* an interstitial O2 molecule in amorphous In-Ga oxide (In:Ga = 1:5): HISS (remark: a learned potential made the glass; not checked against measurements, and a related check on crystals missed) SD of ε(0/-2) over sites next to voids 0.16 eV, SD of ε(0/-1) over sites next to voids 0.32 eV, SD of ε(-1/-2) over sites next to voids 0.12 eV
* interstitial O2 molecule in amorphous In-Ga-Zn oxide (In:Ga:Zn = 3:1:2): r²SCAN (remark: a learned potential made the glass; not checked against measurements, and a related check on crystals missed) SD of ε(0/-1) over sites next to voids 0.33 eV